Computed values

formula, space group, system, functional, remark, result, measured
barium gallium nitride Ba3GaN3, #14, -, HSEsol, -, theoretical smallest valence-to-conduction band separation at the same k-point 2.33 eV; mass per unit volume 6.48 g cm⁻³; energy above the convex hull of competing phases 51 meV atom⁻¹, -
tin germanide Sn3Ge, #9, -, DFT (PBEsol), -, mass per unit volume 5.64 g cm⁻³; energy above the convex hull of competing phases 52 meV atom⁻¹; electronic density of states at the Fermi level N(EF) 0.03 per eV per atom, -
CsSrAsSe4(210) slab, #19, -, r2SCAN+rVV10, -, surface energy σ 0.3 J m⁻², -
CoSbSe, P213, -, DD-r2SCANH with spin-orbit coupling, -, DD-r2SCANH minimum direct gap minus fundamental gap 0.17 eV, -
LiNbO2F2, #4, -, r2SCANh, -, theoretical band gap Eg 4.5 eV, -
2H-silicon carbide, -, "temperature: 300, bands: hse06, carriers: holes, doping: 19", "strained cells' levels (r2SCAN, without spin-orbit coupling)", -, deformation potential E_def of the valence band 4.6 eV, -
NaSrInMoO6, #7, -, "a learned potential, on a structure that the potential relaxed and DFT didn't", -, "V_MLIP (MLIP-relaxed geometry, not DFT-relaxed) 12.43 Å³ per atom; MLIP formation energy (MLIP-relaxed structure, no DFT relaxation) -2.304 eV per atom; ML-potential decomposition energy (negative if stable, structure relaxed by the potential and not by DFT) 105 meV atom⁻¹", -
β-indium monoselenide, -, -, r2SCAN+rVV10, -, ΔEf -0.7 eV per atom, "InSe (phase not stated): formation enthalpy = -28.2 kcal/mol (298 K, combustion calorimetry)"
cesium erbium aluminum oxide Cs2ErAlO4, #82, -, "PBE0, of the electrons alone, at long wavelengths", -, birefringence magnitude 0.014; n 1.717, -
beryllium cadmium zinc arsenide BeCd2ZnAs8, #2, (100) facet, r2SCAN+rVV10, -, surface energy σ 0.5 J m⁻², -
ThPt2CdBi2 intermetallic, #122, -, r2SCAN+rVV10, -, shear modulus of elasticity 30 GPa; E 83 GPa, -
lanthanum cobalt germanide LaCoGe, #189, "double counting: fixed, bands: r2scan, kelvin: 600", "r2SCAN+DMFT at 600 K with a fixed double counting, paramagnetic, with an assumed rate for phonons", -, DMFT resistivity at 600 K 336 uOhm cm; Seebeck coefficient S at T = 600 K from dynamical mean-field theory 0.0 μV/K, -
sodium scandium arsenide Na4ScAs, #129, -, r2SCAN meta-GGA, -, mass per unit volume 1.80 g cm⁻³; energy above the convex hull of competing phases 60 meV atom⁻¹; E_coh 2.34 eV per atom; electronic density of states at the Fermi level N(EF) 0.48 per eV per atom, -
VMn, Pm-3m, -, r2SCAN meta-GGA, -, shear modulus of elasticity 83 GPa; E 189 GPa, -
TiNiGe, F-43m, temperature: 300, "Boltzmann equation in PET-MAD, on a structure that the potential relaxed and DFT didn't", -, "MLIP-BTE fraction of phonon thermal conductivity arising from intermode tunneling at 300 K 0.27 %; four-phonon scattering rate normalized to the total rate for heat-carrying phonons at 300 K (BTE with MLP force constants) 3.8 %; cutoff MFP giving half of the total lattice thermal conductivity at 300 K by the BTE with a machine-learned force field 41.3 nm; lattice thermal conductivity κa at 300 K (Boltzmann transport, ML potential) 24.73 W m⁻¹ K⁻¹; MLIP-BTE κl ∥ b at 300 K 24.73 W m⁻¹ K⁻¹; c-axis lattice thermal conductivity at 300 K from the Boltzmann transport equation with a machine-learned potential 24.73 W m⁻¹ K⁻¹", -
beryllium molybdenum nitride BeMoN2, #186, -, "r2SCAN+rVV10 with the gap of HSE06, with independent particles", -, max. principal RI (λ = 1550 nm) 3.58, -
lithium cadmium silicide Li2CdSi, #216, -, HSE06 hybrid DFT, -, theoretical band gap Eg 0.3 eV, -
calcite-type GaBO3, R-3c, temperature: 300, r2SCAN meta-GGA, -, "r2SCAN Boltzmann-transport lattice thermal conductivity κl along the best-conducting direction at 300 K 17.49 W m⁻¹ K⁻¹; isotopically pure average lattice thermal conductivity at 300 K (r2SCAN, BTE) 17.44 W m⁻¹ K⁻¹; relative weight of four-phonon processes in the scattering of heat-conducting phonons at 300 K (r2SCAN Boltzmann transport) 3.0 %; phonon MFP at 50% of cumulative κL at 300 K from the Boltzmann transport equation with r2SCAN 38.7 nm; lattice thermal conductivity along the a axis at 300 K from the Boltzmann transport equation with r2SCAN 16.91 W m⁻¹ K⁻¹; b-axis lattice thermal conductivity at 300 K from the Boltzmann transport equation with r2SCAN 16.91 W m⁻¹ K⁻¹", -
zirconium rhodium hydride Zr4RhH12, #229, -, r2SCAN meta-GGA, -, mass per unit volume 5.64 g cm⁻³; E_coh 3.55 eV per atom; electronic density of states at the Fermi level N(EF) 0.181 per eV per atom, -
Pd2Cu5Be5, P4/nmm, -, r2SCAN meta-GGA, -, magnetic moment per atom 0.0 Bohr magnetons per atom, -
lanthanum thorium oxide La2Th3O9, #119, -, HSE06 hybrid DFT, -, ΔEf -3.8 eV per atom, -
FeCoBe intermetallic, #107, -, r2SCAN meta-GGA, -, mass per unit volume 6.75 g cm⁻³; energy above the convex hull of competing phases 119 meV atom⁻¹; E_coh 4.50 eV per atom; electronic density of states at the Fermi level N(EF) 0.61 per eV per atom, -
V2WRe intermetallic, #131, -, r2SCAN meta-GGA, -, ΔEf -0.2 eV per atom, -
NbNi4Zn, F-43m, -, "r2SCAN, for the best-conducting or the mean polarisation", above a zero of ε1 at 0.22 eV that is too damped to count, lowest plasmon energy (best-conducting or mean polarization) 15.39 eV, -